Relaxed structures from a DFT study of Ta on Si's site at the perfect screw dislocation in SiC (F-43m)

They can include metastable forms and reference structures, such as a clean host or a free molecule. Learned potentials proposed many of the starting structures, and made any amorphous part.

The defect in the dipole's cell (C288Si287Ta, net moment 1 μB), relaxed in r2SCAN:
576
Lattice="16.3671 -15.1168 1.5399 15.8743 15.1168 -1.5401 0 0 12.3218" pbc="T T T"
Si 23.152 7.871 -0.742
C 10.642 7.187 -0.569
C 21.359 7.276 -0.584
Si 10.643 5.304 -0.52
Si 12.423 7.828 -0.461
Si 19.551 10.425 -0.455
C 14.236 4.707 -0.381
C 19.58 4.76 -0.435
Si 16.011 5.356 -0.375
C 16.001 7.243 -0.406
Si 17.78 7.89 -0.435
C 12.421 9.714 -0.43
C 17.771 9.779 -0.393
Si 14.195 10.364 -0.359
Si 14.263 2.82 -0.274
C 14.18 12.249 -0.246
Si 15.94 12.909 -0.215
C 10.922 -0.393 0.045
Si 31.339 0.304 0.03
Si 23.088 0.407 -0.039
C 15.881 14.795 -0.019
Si 4.423 0.369 0.07
Si 10.875 -2.281 0.293
Si 21.474 -2.168 0.305
C 4.375 2.249 0.298
Si 27.686 2.777 0.334
C 25.905 2.112 0.426
C 9.126 -2.991 0.523
Si 6.148 2.869 0.502
C 23.389 -5.358 0.645
Si 9.093 -4.819 0.602
C 6.144 4.755 0.579
Si 24.062 5.345 0.702
C 24.064 7.232 0.743
C 7.283 -5.362 0.844
Si 7.938 5.341 0.811
C 7.943 7.23 0.764
Si 25.182 -4.78 0.889
C 25.204 -2.886 0.872
C 22.26 4.78 0.927
Si 9.738 7.83 0.928
Si 22.257 2.919 1.003
Si 20.463 7.907 0.993
C 20.46 9.798 1.039
Si 5.423 -2.136 1.147
C 8.27 -0.462 1.12
C 9.805 2.144 1.072
C 11.553 4.683 1.065
Si 13.332 5.326 1.133
Si 18.685 5.383 1.114
C 13.323 7.213 1.097
C 18.68 7.27 1.089
Si 15.101 7.86 1.134
Si 11.522 10.344 1.097
C 3.651 -2.799 1.206
Si 26.966 -2.261 1.219
C 20.491 2.25 1.214
Si 11.576 2.795 1.175
C 16.909 4.736 1.175
C 15.092 9.746 1.173
Si 16.867 10.397 1.174
C 15.165 2.193 1.304
Si 16.931 2.848 1.281
C 16.841 12.283 1.289
Si 20.482 0.362 1.447
C 26.822 -0.388 1.492
C 18.747 -0.295 1.527
Si 9.947 0.266 1.459
Si 15.223 0.306 1.506
C 13.471 -0.352 1.552
C 5.319 -0.256 1.578
Si 1.753 0.339 1.554
Si 28.646 0.275 1.568
Si 13.514 -2.238 1.742
C 15.41 -12.926 1.754
Si 17.176 -12.27 1.774
C 11.752 -2.89 1.849
C 17.068 -2.837 1.755
Si 18.827 -2.18 1.755
C 28.6 2.159 1.82
Si 3.476 2.875 1.841
C 17.152 -10.384 1.878
Si 13.573 -9.797 1.919
Si 18.927 -9.739 1.938
Si 15.342 -7.261 1.916
C 15.329 -5.374 1.877
Si 17.102 -4.724 1.872
C 22.321 -2.833 1.918
C 11.791 -10.445 1.987
C 13.563 -7.909 1.955
C 18.917 -7.855 1.961
C 20.682 -5.34 2
Si 11.761 -4.774 1.956
Si 8.18 -2.249 2.01
Si 9.983 -7.287 2.124
Si 20.698 -7.22 2.055
C 9.984 -5.408 2.122
Si 22.47 -4.708 2.113
Si 6.999 0.445 2.106
C 7.054 2.309 2.094
Si 24.987 2.806 2.109
C 24.98 4.696 2.169
Si 23.155 7.879 2.337
Si 6.377 -4.695 2.448
C 8.859 4.698 2.424
C 26.107 -5.405 2.465
C 6.386 -2.794 2.541
Ta 24.213 -2.194 2.521
C 23.177 2.308 2.5
Si 8.86 2.806 2.491
Si 21.363 5.392 2.508
C 10.639 7.205 2.512
C 21.363 7.276 2.498
Si 23.126 0.442 2.567
C 19.583 4.76 2.647
Si 10.646 5.316 2.56
Si 12.422 7.837 2.619
Si 17.779 7.888 2.645
Si 19.55 10.42 2.625
C 27.887 -2.886 2.749
C 14.232 4.702 2.699
Si 16.009 5.353 2.705
C 16 7.24 2.673
C 12.416 9.724 2.651
C 17.77 9.775 2.687
Si 14.193 10.37 2.722
Si 2.731 -2.175 2.812
C 12.481 2.159 2.779
C 17.831 2.225 2.841
Si 14.256 2.814 2.807
Si 19.597 2.876 2.753
C 14.173 12.257 2.837
Si 29.649 -2.236 2.851
Si 15.936 12.912 2.867
C 21.421 -0.252 3.013
Si 12.533 0.278 3.042
Si 17.872 0.338 3.037
C 10.73 -0.376 3.13
C 2.632 -0.292 3.061
C 16.125 -0.322 3.073
C 29.595 -0.35 3.05
Si 31.348 0.308 3.089
Si 4.367 0.36 3.143
C 15.871 14.799 3.065
Si 26.059 0.29 3.192
C 18.078 -12.892 3.292
Si 14.502 -12.304 3.328
C 14.414 -2.867 3.297
Si 16.175 -2.208 3.263
C 14.476 -10.414 3.435
Si 16.254 -9.764 3.427
C 18.007 -5.342 3.439
Si 14.435 -4.752 3.41
C 19.736 -2.808 3.369
Si 10.832 -2.252 3.373
Si 21.486 -2.135 3.39
C 4.373 2.251 3.378
Si 27.706 2.808 3.426
C 19.829 -10.358 3.485
C 16.242 -7.876 3.458
Si 12.669 -7.285 3.513
Si 18.02 -7.23 3.484
C 12.663 -5.401 3.482
Si 19.786 -4.702 3.494
C 25.941 2.171 3.533
Si 10.894 -9.807 3.574
Si 21.609 -9.725 3.623
C 10.889 -7.925 3.619
C 21.608 -7.844 3.628
C 9.045 -2.82 3.599
Si 6.138 2.925 3.592
C 23.404 -5.351 3.728
Si 9.064 -4.743 3.679
C 24.388 -0.352 3.67
C 6.14 4.785 3.666
Si 23.401 -7.241 3.787
Si 24.06 5.341 3.782
C 7.946 7.236 3.846
C 24.063 7.23 3.821
C 7.279 -5.346 3.925
Si 7.943 5.348 3.892
Si 25.221 -4.795 3.983
C 22.265 4.755 4.014
Si 9.741 7.83 4.023
C 25.337 -2.965 4.132
Si 22.271 2.869 4.102
C 11.548 4.673 4.144
Si 20.459 7.905 4.072
C 20.453 9.79 4.121
Si 5.424 -2.158 4.225
C 9.786 2.117 4.174
Si 13.329 5.322 4.213
Si 18.684 5.382 4.194
C 13.322 7.21 4.174
C 18.678 7.267 4.168
Si 15.101 7.859 4.213
Si 11.524 10.343 4.19
C 3.651 -2.81 4.284
Si 27.043 -2.26 4.331
C 20.497 2.25 4.297
Si 11.566 2.78 4.262
C 16.909 4.735 4.254
C 15.093 9.747 4.251
Si 16.869 10.399 4.253
C 15.164 2.192 4.381
Si 16.93 2.849 4.359
C 16.844 12.287 4.367
Si 20.539 0.371 4.528
C 13.47 -0.355 4.6
C 27.055 -0.372 4.585
C 5.26 -0.29 4.635
C 18.778 -0.287 4.607
Si 1.752 0.34 4.645
Si 15.219 0.305 4.567
Si 28.748 0.29 4.649
Si 6.98 0.418 4.621
Si 9.9 0.241 4.717
C 15.413 -12.922 4.831
C 17.078 -2.831 4.842
Si 13.511 -2.24 4.81
Si 17.179 -12.267 4.852
C 11.748 -2.895 4.906
Si 18.841 -2.171 4.853
C 28.629 2.173 4.901
Si 3.476 2.877 4.924
C 17.156 -10.38 4.958
Si 13.581 -9.785 5.002
Si 18.932 -9.734 5.017
C 13.569 -7.9 5.038
C 18.925 -7.847 5.04
Si 15.347 -7.255 4.999
C 15.334 -5.368 4.961
Si 11.76 -4.778 5.024
Si 17.109 -4.719 4.956
C 11.804 -10.424 5.073
Si 20.709 -7.211 5.133
C 20.702 -5.322 5.079
C 22.515 -2.805 5.053
Si 9.982 -7.288 5.186
C 9.981 -5.409 5.171
Si 22.495 -4.702 5.195
C 7.043 2.241 5.152
Si 24.966 2.806 5.197
Si 8.173 -2.301 5.266
C 24.411 -0.432 5.28
C 24.972 4.699 5.254
Si 23.153 7.871 5.418
Si 6.367 -4.709 5.536
Si 24.333 -2.275 5.507
C 8.851 4.69 5.503
C 26.111 -5.408 5.577
C 6.367 -2.821 5.643
C 8.263 -0.471 5.605
C 23.167 2.25 5.616
Si 8.84 2.797 5.569
Si 10.644 5.304 5.64
Si 21.36 5.397 5.58
C 10.644 7.186 5.591
C 21.36 7.275 5.575
C 19.582 4.759 5.726
Si 12.425 7.829 5.699
Si 17.78 7.891 5.725
C 12.425 9.714 5.732
Si 19.552 10.425 5.705
Si 19.595 2.875 5.832
C 14.236 4.707 5.778
Si 16.011 5.356 5.785
C 16.002 7.243 5.754
C 17.772 9.779 5.768
Si 14.197 10.365 5.803
C 27.904 -2.89 5.867
Si 2.736 -2.17 5.891
C 12.499 2.162 5.859
C 17.828 2.225 5.92
Si 14.263 2.821 5.886
C 14.186 12.251 5.922
Si 15.944 12.91 5.949
Si 29.655 -2.236 5.953
C 2.662 -0.285 6.145
C 16.11 -0.32 6.149
C 21.383 -0.286 6.117
Si 12.616 0.278 6.119
Si 17.866 0.339 6.108
Si 26.042 0.263 6.09
C 15.885 14.796 6.143
C 10.922 -0.393 6.206
C 29.603 -0.349 6.164
Si 31.35 0.31 6.19
Si 4.424 0.37 6.231
Si 23.095 0.439 6.199
Si 16.17 -2.206 6.342
C 18.077 -12.889 6.374
Si 14.516 -12.29 6.41
C 14.405 -2.861 6.377
C 19.776 -2.807 6.448
C 14.487 -10.405 6.515
Si 16.26 -9.758 6.508
C 16.249 -7.872 6.538
C 18.016 -5.339 6.52
Si 14.432 -4.748 6.49
Si 10.874 -2.281 6.454
Si 21.553 -2.15 6.489
C 4.375 2.25 6.458
Si 27.695 2.791 6.499
C 19.83 -10.354 6.567
Si 12.666 -7.279 6.594
Si 18.027 -7.226 6.564
C 12.656 -5.393 6.563
Si 19.797 -4.695 6.576
C 25.916 2.134 6.598
Si 10.89 -9.8 6.655
Si 21.609 -9.717 6.713
C 10.881 -7.91 6.7
C 21.61 -7.834 6.713
C 9.126 -2.991 6.683
Si 6.148 2.869 6.662
C 6.144 4.756 6.739
C 23.404 -5.339 6.813
Si 9.093 -4.818 6.763
Si 23.404 -7.234 6.868
Si 24.063 5.35 6.864
C 7.944 7.229 6.924
C 24.064 7.236 6.905
C 7.283 -5.362 7.005
Si 7.938 5.34 6.971
Si 25.193 -4.745 7.068
C 22.259 4.791 7.091
Si 9.74 7.823 7.085
C 25.182 -2.825 7.163
C 9.805 2.143 7.232
Si 22.258 2.934 7.173
C 11.554 4.68 7.224
C 18.68 7.27 7.249
Si 20.463 7.907 7.153
C 20.46 9.798 7.2
Si 5.422 -2.136 7.307
C 8.27 -0.462 7.28
Si 11.576 2.793 7.335
C 16.909 4.736 7.335
Si 13.332 5.324 7.293
Si 18.685 5.383 7.275
C 13.324 7.211 7.257
Si 15.102 7.859 7.295
C 15.093 9.745 7.334
Si 11.522 10.339 7.257
Si 16.868 10.396 7.335
C 3.651 -2.799 7.366
Si 26.97 -2.252 7.391
C 20.494 2.251 7.377
Si 16.93 2.849 7.441
C 15.164 2.193 7.464
C 16.843 12.283 7.452
Si 9.947 0.265 7.62
Si 20.483 0.359 7.611
C 13.47 -0.351 7.713
C 26.868 -0.373 7.653
C 5.318 -0.256 7.739
C 18.747 -0.292 7.688
Si 1.755 0.34 7.716
Si 15.222 0.307 7.666
Si 28.666 0.282 7.725
C 15.416 -12.92 7.916
Si 17.181 -12.265 7.935
C 17.081 -2.833 7.914
Si 13.513 -2.236 7.902
Si 18.848 -2.176 7.925
C 17.158 -10.378 8.039
C 15.334 -5.37 8.038
Si 17.109 -4.72 8.033
C 11.751 -2.889 8.009
C 28.608 2.165 7.982
Si 3.477 2.876 8.001
C 11.797 -10.435 8.149
Si 13.579 -9.791 8.08
Si 18.933 -9.732 8.099
C 13.568 -7.903 8.116
C 18.927 -7.845 8.122
Si 15.346 -7.256 8.077
Si 11.762 -4.773 8.117
Si 20.709 -7.206 8.216
C 20.706 -5.315 8.164
C 22.506 -2.787 8.181
Si 8.18 -2.249 8.17
Si 9.984 -7.284 8.286
C 9.984 -5.406 8.283
Si 22.498 -4.692 8.288
Si 6.998 0.445 8.266
C 7.053 2.308 8.255
Si 24.982 2.812 8.275
C 24.98 4.7 8.333
Si 23.155 7.88 8.499
C 26.111 -5.415 8.624
Si 6.377 -4.695 8.608
C 8.859 4.695 8.585
C 6.386 -2.794 8.702
Si 24.302 -2.249 8.729
Si 23.107 0.458 8.665
C 23.174 2.323 8.676
Si 8.859 2.804 8.651
Si 10.647 5.31 8.719
Si 21.361 5.397 8.672
C 10.64 7.197 8.67
C 21.362 7.279 8.661
C 19.582 4.762 8.807
C 16 7.24 8.835
Si 12.422 7.832 8.779
Si 17.779 7.888 8.806
C 12.416 9.719 8.811
C 17.771 9.775 8.848
Si 19.55 10.419 8.786
C 27.883 -2.893 8.913
C 12.481 2.159 8.94
Si 19.595 2.878 8.914
C 14.232 4.702 8.86
Si 16.009 5.353 8.866
Si 14.192 10.366 8.883
Si 2.731 -2.176 8.973
Si 29.646 -2.238 9.016
C 17.829 2.226 9
Si 14.255 2.814 8.968
C 14.171 12.254 8.998
Si 15.935 12.91 9.029
C 29.598 -0.352 9.212
C 2.632 -0.293 9.223
C 16.122 -0.322 9.232
C 21.428 -0.254 9.177
Si 12.533 0.278 9.202
Si 17.869 0.339 9.196
C 15.867 14.796 9.229
C 10.73 -0.376 9.291
Si 26.07 0.267 9.312
Si 31.349 0.307 9.252
Si 4.366 0.359 9.304
Si 16.173 -2.208 9.419
C 18.079 -12.891 9.453
Si 14.507 -12.299 9.49
C 14.413 -2.867 9.454
C 19.761 -2.799 9.527
Si 10.832 -2.252 9.534
C 4.372 2.249 9.54
C 14.48 -10.411 9.596
C 19.829 -10.358 9.646
Si 16.256 -9.761 9.588
C 16.245 -7.874 9.618
Si 18.024 -7.227 9.645
C 12.663 -5.401 9.642
C 18.012 -5.339 9.6
Si 14.435 -4.751 9.569
Si 21.532 -2.137 9.577
C 24.387 -0.459 9.634
Si 27.699 2.796 9.585
Si 10.895 -9.805 9.735
Si 12.669 -7.284 9.674
Si 19.791 -4.692 9.656
C 25.927 2.145 9.692
Si 21.608 -9.727 9.784
C 10.889 -7.924 9.78
C 21.606 -7.846 9.79
Si 9.064 -4.743 9.841
C 9.044 -2.82 9.76
Si 6.136 2.922 9.753
C 6.138 4.781 9.827
Si 23.399 -7.249 9.947
C 23.402 -5.365 9.893
Si 24.057 5.342 9.943
C 7.942 7.227 10.007
C 24.062 7.23 9.982
C 7.279 -5.344 10.087
Si 25.215 -4.826 10.137
Si 7.941 5.343 10.053
C 25.246 -2.997 10.2
C 22.261 4.76 10.179
Si 9.739 7.817 10.179
Si 20.458 7.906 10.235
C 9.785 2.116 10.335
Si 22.265 2.875 10.259
C 11.547 4.672 10.306
C 13.322 7.209 10.336
C 18.677 7.268 10.33
C 20.453 9.791 10.283
Si 11.518 10.331 10.347
C 3.652 -2.81 10.445
Si 5.424 -2.158 10.386
Si 11.566 2.78 10.424
C 16.908 4.735 10.415
Si 13.329 5.321 10.374
Si 18.683 5.382 10.356
Si 15.101 7.858 10.374
C 15.093 9.745 10.412
Si 16.869 10.397 10.414
Si 26.996 -2.286 10.463
C 15.163 2.192 10.542
C 20.492 2.252 10.457
Si 16.929 2.849 10.52
C 16.844 12.285 10.528
C 27.039 -0.397 10.727
Si 15.218 0.305 10.728
Si 20.534 0.372 10.682
C 13.469 -0.355 10.761
C 5.26 -0.291 10.796
C 18.772 -0.287 10.764
Si 1.75 0.338 10.807
Si 28.735 0.275 10.806
Si 6.98 0.417 10.782
Si 9.9 0.241 10.878
C 15.413 -12.924 10.993
Si 17.179 -12.269 11.014
C 17.067 -2.833 10.992
Si 13.51 -2.241 10.969
Si 18.828 -2.174 10.998
C 17.155 -10.382 11.119
C 15.331 -5.371 11.12
Si 17.104 -4.72 11.113
C 11.747 -2.896 11.066
C 28.62 2.16 11.06
Si 3.474 2.873 11.085
C 11.799 -10.433 11.233
Si 13.578 -9.79 11.163
Si 18.93 -9.738 11.179
C 13.567 -7.904 11.198
C 18.921 -7.852 11.202
Si 15.344 -7.258 11.159
C 20.692 -5.332 11.241
Si 11.759 -4.778 11.185
C 22.467 -2.825 11.232
Si 9.981 -7.289 11.347
Si 20.703 -7.219 11.295
C 9.98 -5.409 11.332
C 24.378 -0.48 11.309
C 7.043 2.24 11.314
Si 22.478 -4.715 11.358
Si 8.174 -2.301 11.428
Si 24.961 2.795 11.351
C 24.968 4.69 11.413
Si 24.278 -2.315 11.601
C 26.108 -5.429 11.725
Si 6.367 -4.709 11.697
Si 8.84 2.797 11.731
C 8.85 4.69 11.665
Si 21.358 5.397 11.743
C 6.367 -2.821 11.805
C 8.264 -0.471 11.767
C 23.162 2.234 11.768
C 27.882 -2.901 12.008
C 12.499 2.162 12.021
Si 19.592 2.876 11.991
Si 2.736 -2.171 12.052
Si 29.642 -2.243 12.105
C 17.826 2.225 12.081
Si 26.011 0.232 12.215
C 29.586 -0.357 12.325
C 2.662 -0.287 12.307
C 16.108 -0.321 12.309
C 21.369 -0.293 12.274
Si 12.616 0.278 12.28
Si 17.865 0.338 12.267
C 18.074 -12.893 12.535
C 14.402 -2.863 12.536
Si 16.165 -2.208 12.499
Si 14.51 -12.298 12.57
Si 14.429 -4.75 12.65
C 19.718 -2.817 12.585
C 14.481 -10.413 12.676
C 19.826 -10.36 12.728
Si 16.255 -9.764 12.669
C 16.242 -7.878 12.699
Si 18.019 -7.233 12.725
C 12.654 -5.396 12.723
C 18.002 -5.348 12.679
Si 19.777 -4.704 12.733
Si 10.886 -9.807 12.815
Si 12.663 -7.283 12.755
Si 21.605 -9.723 12.874
C 10.879 -7.915 12.86
C 21.603 -7.844 12.874
Si 23.396 -7.246 13.028
